First-principles data

compound; space group; system; theory; surface energy γ [J/m^2]
Mg3CdV4F16; Imm2, orthorhombic; (110) facet; r2SCAN+U; 0.8
Ta3NbSi2; Cmmm, orthorhombic; (201) facet; DFT (r2SCAN); 2.8